## VMoN2 in P63/mmc, Co substituting for V, 1 in 8
GGA-PBE results
lattice constant a: 2.799 Å
lattice constant c: 11.02 Å
mean distance from the doped site to its 6 nearest neighbours: 2.121 Å
change in volume per atom: 0.271 %

## GaAl5P6 in Pm, S on the P site (site 6 of 6), 1 out of 12
GGA-PBEsol results
lattice constant a: 6.698 Å
lattice constant b: 3.862 Å
lattice constant c: 9.404 Å
mean distance from the doped site to its 4 nearest neighbours: 2.426 Å
change in volume per atom: -0.696 %

## WMoSi4 in P2, P substituting for Si (site 8 of 8), 8.33% P
r²SCAN results
lattice constant a: 4.577 Å
lattice constant b: 7.948 Å
lattice constant c: 6.614 Å
mean distance from the doped site to its 10 nearest neighbours: 2.615 Å
change in volume per atom: 0.223 %

## HfTiMo2C4 in C2/m
GGA-PBE results
lattice constant a: 10.41 Å
lattice constant b: 3.102 Å
lattice constant c: 5.444 Å
density: 8.938 g/cm³
mean distance to the nearest neighbour: 2.159 Å
β of the conventional cell: 99.60 °